{"formula": "ScPtPdZn", "sg": "I-4m2", "xc": "DFT (r2SCAN)", "electronic DOS in a window of about ±0.4 eV centered on the Fermi energy [states/eV per atom]": 0.388}
{"formula": "Sc2Mn3Al", "sg": "R-3m, No. 166", "case": "neutral antisite manganese on the aluminum sublattice, supercell of 24 atoms", "xc": "r2SCAN+rVV10", "remark": "doubtful", "electronic DOS in a window of about ±0.4 eV centered on the Fermi energy [states/eV per atom]": 1.126, "spin polarization near the Fermi level [%]": -20.39, "cell spin magnetic moment [μ_B]": 20.97, "highest spin magnetic moment among all atomic sites [μ_B]": 2.918}
{"formula": "modified-fluorite ruthenium dioxide", "case": "nitrogen dopant on an oxygen site, 1 out of 32", "xc": "hybrid DFT (HSE06)", "electronic DOS in a window of about ±0.4 eV centered on the Fermi energy [states/eV per atom]": 0.310}
{"formula": "U2FeS5", "sg": "C2/c, No. 15", "case": "arsenic dopant on a sulfur site (3-fold site), 1 out of 20", "xc": "DFT (LDA)", "electronic DOS in a window of about ±0.4 eV centered on the Fermi energy [states/eV per atom]": 1.519, "spin polarization near the Fermi level [%]": 51.31, "cell spin magnetic moment [μ_B]": 14.99, "highest spin magnetic moment among all atomic sites [μ_B]": 1.407}
{"formula": "MgLa2YO", "sg": "P4/mmm, No. 123", "case": "neutral antisite yttrium on the lanthanum sublattice, supercell of 30 atoms", "xc": "HISS", "electronic DOS in a window of about ±0.4 eV centered on the Fermi energy [states/eV per atom]": 0.671}
{"formula": "Hf4Zr8Nb4CN15", "sg": "Cm", "xc": "r2SCAN+D3(BJ)-ATM", "electronic DOS in a window of about ±0.4 eV centered on the Fermi energy [states/eV per atom]": 0.352}
{"formula": "HfZrTaS6", "sg": "P3m1, No. 156", "case": "niobium dopant on a tantalum site, 1 out of 4", "xc": "rVV10", "electronic DOS in a window of about ±0.4 eV centered on the Fermi energy [states/eV per atom]": 0.294}
{"formula": "FeZnO3", "sg": "R-3, No. 148", "case": "indium dopant on a zinc site, 1 out of 8", "xc": "r2SCAN+rVV10", "remark": "doubtful: the cells may differ in a second way, such as a distortion that only some of them made, so their differences needn't come from the stated change", "electronic DOS in a window of about ±0.4 eV centered on the Fermi energy [states/eV per atom]": 0.210, "spin polarization near the Fermi level [%]": 42.81, "highest spin magnetic moment among all atomic sites [μ_B]": 3.938}